First-principles data

Q: What does DFT (PBE) give for HfTaNbC3 (space group P3m1)?
A: The lattice parameter a is 3.207 Å and the c is 7.840 Å.